First-principles data

Calculations on an M-phase (P21/c) Hf<sub>0.5</sub>Zr<sub>0.5</sub>O<sub>2</sub> (001) film with 6 layers of metal ions and vacuum on both sides (alternating Hf and Zr planes, -3% biaxial strain, clean surfaces) with r2SCAN+rVV10 (remark: not checked against measurements; the k-mesh can miss a band edge) yield a depth of the valence band maximum below the higher of the two surface vacuum levels of 7.64 eV, an ionisation potential referenced to the lower of the two faces' vacuum levels of 7.53 eV, an electron affinity E<sub>ea</sub> of the termination with the higher vacuum energy of 3.63 eV, an electron affinity of the surface with the lower vacuum level of 3.52 eV and a calculated electronic band gap (counting any surface states) of 4.00 eV. Calculations on a free-standing ZrO<sub>2</sub> slab (parent phase: antipolar orthorhombic Pbca, orientation: (100), cation layers: 3) (Miller indices referred to a 10.1 × 5.3 × 5.1 Å cell, clean surface) with r2SCAN+rVV10 (remark: the same calculation in HSE06 missed its lab check; it may have no barrier to the lower form; only metastable; the k-mesh can miss a band edge) yield an ionization energy from the bulk VBM at the surface with the higher vacuum level of 7.92 eV and an IP (bulk VBM, lower-vacuum-level side) of 7.58 eV.